First-principles data

| Compound | System | Theory | Remark | Rh 3d5/2 binding energy (referenced to the Fermi level, calibrated to one measured line) [eV] | Binding energy offset of the rhodium 3d5/2 photoemission peak from the substrate's own peak [eV] |
|---|---|---|---|---|---|
| bare Rh(111) | surface Rh atom (bonded to 9 Rh, and to O of the adsorbate; level with the adsorbate-free surface's top heavy atom; one of 3 alike) beside the adsorbed product of the step Cu(acac)2 → Cu(acac)* + acac*, coverage 1.01 per nm² | PBEsol ΔSCF on r2SCAN+rVV10 geometries | its lab check passed, but had no case like this; the product may have lower forms | 307.04 | -0.18 |